At the r²SCAN level, an O atom (bonded to 3 In and 1 Zn; 2.61 Å from the defect) at an O vacancy (charge +2; the missing O was bonded to 2 In and 1 Zn; nearest metals Zn at 2.1 Å, In at 2.5 Å, In at 2.5 Å, Zn at 2.6 Å and In at 3.4 Å) in a-InZnO (In:Zn = 5:1) (remark: not checked against measurements; a learned potential made the glass; without the cell's charged background, about 0.2 eV higher per unit of positive charge; with the core hole its sign may differ) shows an initial-state O 1s core-level shift (CLS) from the mean O binding energy in the defect-free film of 0.15 eV and an initial-state chemical shift of the O 1s XPS binding energy from the same atom's defect-free value of 0.11 eV.

At the r²SCAN level, the (Ag(Zn)–Cl(S)) defect complex in zinc blende ZnS (#216) (most stable geometry for each charge state) (remark: not checked against measurements) shows a relaxation volume ΔV_rel of the 0 charge state of 12.3 Å3, a slope of the defect formation energy versus biaxial strain in the (001) plane (tensile positive) for charge state 0 of -49 meV/%, a lowest slope of formation energy vs. tensile strain among defect orientations, uniaxial stress along [110], charge 0 of -30 meV/% and a strain sensitivity of the defect formation energy under [110] uniaxial tensile stress, signed maximum over orientations (q = 0) of -20 meV/%.

At the r²SCAN level, N on Si's site with added H near the interface of nitrided SiO2 on 4H-SiC(11-20) (2.3 Å into the 4H-SiC from interface 1) (remark: one site in one model; includes a wider rearrangement of the stack; the passivant doesn't stay bonded at the defect; not checked against measurements) shows a dissociation energy for release of a free H atom, defect charge q = 0 in both initial and final states of 3.18 eV, a binding energy relative to an isolated H atom with the Fermi level at midgap of 4H-SiC (positive = bound) of 3.12 eV and a hydrogen binding energy referenced to the isolated atom in the n-type limit (Fermi energy at the CBM of 4H-SiC, positive if favorable) of 3.18 eV.

At the r²SCAN level, an O atom (bonded to 1 In and 2 Zn; 2.98 Å from the defect) at interstitial H (charge -1; as H on metal; nearest metals Zn at 1.7 Å, Zn at 1.7 Å, Zn at 3.1 Å, Zn at 3.1 Å and Zn at 3.3 Å) in amorphous In-Ga-Zn oxide (In:Ga:Zn = 1:3:6) (remark: not checked against measurements; a learned potential made the glass; usually not the lowest form at this charge; without the cell's charged background, about 0.2 eV higher per unit of positive charge; with the core hole its sign may differ) shows an initial-state O 1s core-level shift (CLS) from the mean O binding energy in the defect-free film of -0.55 eV and an initial-state chemical shift of the O 1s XPS binding energy from the same atom's defect-free value of 0.11 eV.